Calculated properties

## Al (space group Fm-3m), randomly placed Ge atoms on Al sites, 25.0 per 100 lattice sites
DFT-PBEsol results
typical nearest-neighbor distance d(Ge–Ge): 2.92 Å
typical distance d(Ge–Al) to the closest Al atom: 2.79 Å
typical nearest-neighbor distance d(Al–Al): 2.82 Å